Simulation summary

Q: What does HSE give for an interstitial rhodium atom in monoclinic HfO₂ (charge +2, spin 1/2, about Ci symmetry, nucleus: O with 1 Rh at 2.01 Å and 3 Hf at 2.16 to 2.19 Å, 2.01 Å from the atom with the most spin, mean of 2 alike)?
A: The principal ¹⁷O hyperfine value (smallest in size) is -1.45 MHz, the principal ¹⁷O hyperfine value (middle in size) is -1.54 MHz, the principal ¹⁷O hyperfine value (largest in size) is -3.86 MHz and the core-polarization part of the isotropic ¹⁷O hyperfine coupling is -0.34 MHz.

Q: What does HSE give for the complex formed by a lanthanum atom occupying an aluminum lattice site and a zirconium atom occupying an aluminum lattice site in alpha-Al₂O₃ (space group R3̄c, No. 167) (charge -1, spin 1, about C1 symmetry, nucleus: O with 2 Al at 1.73 to 1.82 Å, 1 Zr at 2.09 Å and 1 La at 2.40 Å, 2.09 Å from the atom with the most spin)?
A: The principal ¹⁷O hyperfine value (smallest in size) is 0.56 MHz, the principal ¹⁷O hyperfine value (middle in size) is 3.29 MHz, the principal ¹⁷O hyperfine value (largest in size) is 6.26 MHz and the core-polarization part of the isotropic ¹⁷O hyperfine coupling is 0.76 MHz.

Task: estimate the HSE result for Si on Zr's site next to a vacancy of O in monoclinic ZrO2 (space group P21/c) (charge +1, spin 1/2, on the O site with 3 Zr at a mean 2.09 Å, about C1 symmetry, nucleus: O with 3 Zr at 2.05 to 2.13 Å, 3.49 Å from the atom with the most spin) (remark: this charge is never the stable one).
Answer: principal ¹⁷O hyperfine value (smallest in size) -5.60 MHz, principal ¹⁷O hyperfine value (middle in size) -5.81 MHz, principal ¹⁷O hyperfine value (largest in size) -16.4 MHz and core-polarization part of the isotropic ¹⁷O hyperfine coupling 2.30 MHz

Q: What does HSE give for the complex formed by a hafnium atom occupying a silicon lattice site and an interstitial sodium atom in low quartz (SiO₂) (charge 0, spin 1/2, about C1 symmetry, nucleus: O with 1 Si at 1.58 Å, 1 Hf at 2.01 Å and 1 Na at 2.12 Å, 2.01 Å from the atom with the most spin) (remark: this charge is never the stable one)?
A: The principal ¹⁷O hyperfine value (smallest in size) is -34.5 MHz, the principal ¹⁷O hyperfine value (middle in size) is -35.7 MHz, the principal ¹⁷O hyperfine value (largest in size) is -42.4 MHz and the core-polarization part of the isotropic ¹⁷O hyperfine coupling is 0.81 MHz.